Task: estimate the MACE-MPA-0 (machine-learned potential) result for HfTaMoSi6 (P2).
Answer: formation energy from the elements -0.44 eV/atom

Task: estimate the PBE result for MoWO5 (Amm2, No. 38).
Answer: formation energy from the elements -2.02 eV/atom